DFT results

HfZrSe2Te2 (space group P2/m), +2.4% uniaxial strain along [001] / rVV10 / cell volume per atom 29.3 Å³/atom